tin(II) oxide in Cmc2₁ / rev-vdW-DF2 / formation enthalpy -1.33 eV per atom [expt.: SnO (P4/nmm): formation enthalpy -68.4 kcal/mol, or -1.48 eV/atom (single crystal, 298 K)]
SrNiCO₄ in Ccc2 / PBE+U / formation enthalpy -2.12 eV per atom
Zr₃MoSi₄ in Pm / PBE / formation enthalpy -0.73 eV per atom
Fe₃O₂F₄ in Pmn2₁ / RPBE (remark: not the ground state; doubtful: it includes the strain energy of another functional's geometry) / formation enthalpy -1.77 eV per atom
Li₂TaNbO₆ in R3 / PBEsol / formation enthalpy -2.71 eV per atom
PbTi₂ZrO₆ in I-42m / MACE-MPA-0 (machine-learned potential) / formation enthalpy -2.66 eV per atom
Ge₂ZrHfO₆ in P4/mmm / PBE (remark: doubtful: it includes the strain energy of another functional's geometry) / formation enthalpy -2.06 eV per atom
Hg₃ZnS₂Se₂ in I4/mmm / PET-OMAD-S (machine-learned potential) / formation enthalpy -0.17 eV per atom